{"compound": "Li2ThSb2", "space_group": "P-3m1", "system": "temperature: 600, carriers: holes, doping: 19", "method": "r2SCAN meta-GGA", "calculated band gap in the presence of spin-orbit coupling [eV]": 0.66}
{"compound": "Be2 Ge1 O4", "space_group": "I-42d, no. 122", "system": "temperature: 300, bands: hse06, carriers: electrons, doping: 19", "method": "derived from HSE06 and from r²SCAN's bands fitted to HSE06's (with spin-orbit coupling)", "calculated band gap in the presence of spin-orbit coupling [eV]": 6.01}
{"compound": "I2 Pb2 Te1", "space_group": "R-3m, no. 166", "system": "temperature: 300, bands: hse06, carriers: holes, doping: 19", "method": "derived from HSE06+D3 and from r²SCAN's bands fitted to HSE06's (with spin-orbit coupling)", "calculated band gap in the presence of spin-orbit coupling [eV]": 1.01}
{"compound": "La2GeI2", "space_group": "R-3m", "system": "temperature: 300, bands: hse06, carriers: holes, doping: 19", "method": "derived from HSE06 and from r²SCAN's bands fitted to HSE06's (with spin-orbit coupling)", "calculated band gap in the presence of spin-orbit coupling [eV]": 0.61}
{"compound": "Cu1 P1 S4 Zn1", "space_group": "I-4, no. 82", "system": "temperature: 300, carriers: holes, doping: 19", "method": "derived from HSE06 and from r²SCAN's bands with HSE06's correction to the gap (with spin-orbit coupling)", "calculated band gap in the presence of spin-orbit coupling [eV]": 3.32}
{"compound": "chalcopyrite ZnSiP2", "system": "temperature: 300, carriers: electrons, doping: 19", "method": "derived from HSE06 and from r²SCAN's bands with HSE06's correction to the gap (with spin-orbit coupling)", "calculated band gap in the presence of spin-orbit coupling [eV]": 1.96, "measured": "band gap 2.14 eV (124 K, pseudodirect or indirect, weak, E perpendicular to c, possibly defect-related, absorption)"}
{"compound": "CuGaI4 (copper gallium iodide)", "space_group": "I-4, no. 82", "system": "temperature: 300, bands: hse06, carriers: holes, doping: 19", "method": "derived from HSE06 and from r²SCAN's bands fitted to HSE06's (with spin-orbit coupling)", "calculated band gap in the presence of spin-orbit coupling [eV]": 2.51}
{"compound": "sulvanite-type Cu3VTe4", "system": "temperature: 300, carriers: electrons, doping: 19", "method": "r²SCAN's bands with HSE06's correction to the gap (with spin-orbit coupling)", "calculated band gap in the presence of spin-orbit coupling [eV]": 1.07}
{"compound": "LiI (lithium iodide)", "space_group": "P4/nmm, no. 129", "system": "temperature: 300, bands: hse06, carriers: holes, doping: 19", "method": "derived from HSE06+D3 and from r²SCAN's bands fitted to HSE06's (with spin-orbit coupling)", "calculated band gap in the presence of spin-orbit coupling [eV]": 4.58, "measured": "LiI (Fm-3m): band gap 5.9 eV"}
{"compound": "ZnBe4Se5 (zinc beryllium selenide)", "space_group": "R3m, no. 160", "system": "temperature: 300, bands: hse06, carriers: holes, doping: 19", "method": "derived from HSE06 and from r²SCAN's bands fitted to HSE06's (with spin-orbit coupling)", "calculated band gap in the presence of spin-orbit coupling [eV]": 3.24}
{"compound": "PbCO3", "space_group": "R3m", "system": "gap: HSE06, wavelength: 589, thickness: 500", "method": "HSE06, changed by as much as spin-orbit coupling changes PBE's", "calculated band gap in the presence of spin-orbit coupling [eV]": 4.58, "measured": "PbCO3 (Pnma): band gap 4.4 eV"}
{"compound": "Na3Sc7S12", "space_group": "C2/m", "system": "temperature: 300, bands: hse06, carriers: holes, doping: 19", "method": "derived from HSE06 and from r²SCAN's bands fitted to HSE06's (with spin-orbit coupling)", "calculated band gap in the presence of spin-orbit coupling [eV]": 2.29}
{"compound": "CsCu3O2", "space_group": "P-3m1", "system": "temperature: 300, bands: hse06, carriers: holes, doping: 19", "method": "derived from HSE06 and from r²SCAN's bands fitted to HSE06's (with spin-orbit coupling)", "calculated band gap in the presence of spin-orbit coupling [eV]": 2.84}
{"compound": "Cl3 Ge2 I1", "space_group": "Cm, no. 8", "system": "gap: HSE06, wavelength: 589, thickness: 500", "method": "HSE06 (with r²SCAN's spin-orbit coupling added)", "calculated band gap in the presence of spin-orbit coupling [eV]": 1.66, "calculated lowest direct gap minus fundamental gap (SOC included) [eV]": 0.01}
{"compound": "PdPtSeBr2", "space_group": "Cm", "system": "temperature: 300, bands: hse06, carriers: electrons, doping: 19", "method": "derived from HSE06 and from r²SCAN's bands fitted to HSE06's (with spin-orbit coupling)", "calculated band gap in the presence of spin-orbit coupling [eV]": 1.44}
{"compound": "MoSe2 (molybdenum selenide)", "space_group": "P6_3/mmc, no. 194", "method": "derived from HSE06+D3 and from r²SCAN's bands fitted to HSE06's (with spin-orbit coupling)", "calculated band gap in the presence of spin-orbit coupling [eV]": 1.10, "measured": "band gap 1.09 eV"}
{"compound": "half-Heusler ScPtSb", "space_group": "F-43m, no. 216", "method": "r²SCAN's bands with HSE06's correction to the gap (with spin-orbit coupling)", "calculated band gap in the presence of spin-orbit coupling [eV]": 0.79}
{"compound": "CuZn2GaS4 (copper zinc gallium sulfide)", "space_group": "I-4, no. 82", "system": "temperature: 300, bands: hse06, carriers: holes, doping: 19", "method": "derived from HSE06 and from r²SCAN's bands fitted to HSE06's (with spin-orbit coupling)", "calculated band gap in the presence of spin-orbit coupling [eV]": 2.46}
{"compound": "Ba7HfSn6O21 (barium hafnium tin oxide)", "space_group": "R-3m, no. 166", "method": "HSE06 hybrid DFT", "calculated band gap in the presence of spin-orbit coupling [eV]": 3.06, "mass density [g/cm^3]": 7.37, "energy relative to competing phases [meV per atom]": -1}
{"compound": "Bi3 I2 O4 Tl1", "space_group": "Amm2, no. 38", "system": "gap: HSE06, wavelength: 1550, thickness: 500", "method": "HSE06, changed by as much as spin-orbit coupling changes PBE's", "calculated band gap in the presence of spin-orbit coupling [eV]": 1.94}
{"compound": "ZrSe2 (zirconium selenide)", "space_group": "P-3m1, no. 164", "method": "derived from HSE06+D3 and from r²SCAN's bands fitted to HSE06's (with spin-orbit coupling)", "calculated band gap in the presence of spin-orbit coupling [eV]": 0.43, "measured": "optical gap 1.2 eV (nominal composition, actually Se-deficient, optical measurements)"}
{"compound": "CsInO2 (cesium indium oxide)", "space_group": "R-3m, no. 166", "system": "temperature: 300, carriers: electrons, doping: 20", "method": "r²SCAN's bands with HSE06's correction to the gap (with spin-orbit coupling)", "calculated band gap in the presence of spin-orbit coupling [eV]": 3.60}
{"compound": "C1 Cl1 N1 Pb1 S1", "space_group": "P-1, no. 2", "system": "gap: HSE06, wavelength: 589, thickness: 500", "method": "HSE06, changed by as much as spin-orbit coupling changes PBE's", "calculated band gap in the presence of spin-orbit coupling [eV]": 3.20}
{"compound": "NaLiS (sodium lithium sulfide)", "space_group": "P4/nmm, no. 129", "system": "temperature: 300, carriers: holes, doping: 19", "method": "r²SCAN's bands with HSE06's correction to the gap (with spin-orbit coupling)", "calculated band gap in the presence of spin-orbit coupling [eV]": 4.17}
{"compound": "KHoS2", "space_group": "R-3m", "system": "temperature: 300, carriers: holes, doping: 19", "method": "r²SCAN's bands with HSE06's correction to the gap (with spin-orbit coupling)", "remark": "4f levels left out", "calculated band gap in the presence of spin-orbit coupling [eV]": 3.09}
{"compound": "Pb6Sn(CO3)7", "space_group": "P63", "method": "HSE06 hybrid DFT", "calculated band gap in the presence of spin-orbit coupling [eV]": 3.84}